Simulation summary

crystal	space group	system	functional	remark	result
monoclinic WSb2S	C2/m	-	r2SCAN	-	formation energy from the elements -0.3 eV per atom
triclinic Pd2CoGeSb7	P1	-	PBEsol	-	volume 22 Å³ per atom
monoclinic Y4SiPTe2	P2/m	neutral P antisite on the Si site, 32-atom cell	PBEsol	-	electronic density of states near the Fermi level (within about 0.4 eV) 0.306 states/eV per atom
cubic PtIrSi	F-43m	(110) face, 9.9 Å film	r2SCAN	-	average distance from each atom to its closest neighbor 2.414 Å; distance between the top and bottom atomic planes of the slab 7.947 Å; minimum interatomic distance 2.375 Å
monoclinic Pd8SbP2	C2/m	(100) face, 3.5 Å film	HSE06	doubtful: the k-mesh, or the interpolation on it, may be too coarse	WF 4.7 eV
orthorhombic MgBaS2	Pnma	(100) face, 7.1 Å film	EV93	-	valence band maximum below the vacuum level 4.8 eV
orthorhombic Y2CsF7	Cmmm	Cl incorporated on the F sublattice (site 2 of 3), 1 in 21	HSE06	-	lattice constant a 6.992 Å; cell length b 11.51 Å; unit cell dimension c 4.515 Å; average distance from the dopant site to its 2 nearest neighbors 2.633 Å; relative change in volume per atom 1.508 %
Cs2PbF2Cl2	I4/mmm	(100) surface, 12.2 Å film	r2SCAN	-	surface energy 0.2 J m-2